Simulation summary

With r2SCAN meta-GGA, we obtain for AmCeIn$_6$ (P4/mmm) an ω$_p$ of 3.66 eV, an RMS Fermi velocity of 5.08 ×10⁵ m/s, an interconnect figure of merit ρλ of 20.7 ×10⁻¹⁶ Ω m², a ħω_p,min of 3.55 eV, a max. plasma freq. of 3.72 eV and a product of bulk resistivity and mean free path (ρ$_{0λ}$) along the optimal axis of 19.6 ×10⁻¹⁶ Ω m².

Calculations on FeNiSe$_4$ (P2$_1$/c) with r2SCAN meta-GGA yield an elastic constant C$_{44}$ of 69.8 GPa, an elastic constant C$_{55}$ of 66.6 GPa, an elastic constant C$_{66}$ of 67.5 GPa, an elastic constant C$_{15}$ of 2.6 GPa, an elastic constant C$_{25}$ of -2.2 GPa and an elastic constant C$_{35}$ of -0.6 GPa.

Calculations on La2SnSe (Cmcm) with r2SCAN+rVV10 yield an average interband ε₂ between 800 and 2500 nm of 21.

Calculations on LiFeAlH6 (P63) with r2SCAN meta-GGA yield an occupation n_3d per Fe atom of 7.2, an occupied Fe 3d band centre relative to the VBM of -0.98 eV, an occupation n_3p per Al atom of 1.8, an occupied Al 3p band centre relative to the VBM of -4.55 eV, an occupation n_1s per H atom of 1.2 and an occupied H 1s band centre relative to the VBM of -4.23 eV.